DFT results

* V_O in TiN(001)/m-HfO2(010)/TiN(001) with 7.5×10¹⁴ cm⁻² extra O, 7.0 angstrom from the electrode's outer atomic plane at interface no. 2, inside monoclinic HfO2, bonding partners 4 Hf, 9.4×10¹³ per square centimetre: hybrid DFT (HSE06) (remark: one site in one model; only metastable here) charge state of the defect when the electrode sets the Fermi level 0.00 e, number of electrons donated to the metal gate by the defect, Bader partitioning -0.01, minimum Hf-Hf distance across the vacant site 3.35 Å